Task: estimate the rSCAN result for S substituting for P in MoP (P3m1) (1 in 18).
Answer: mean density of states in a window of roughly ±0.4 eV centred on E_F 0.350 states/eV per atom